Calculated properties

MgZnO2 [P-4m2]
functional: LDA
remark: doubtful: it includes the strain energy of another functional's geometry
excess enthalpy over a mechanical mixture of F-43m ZnO and F-43m MgO: -13.60 meV atom⁻¹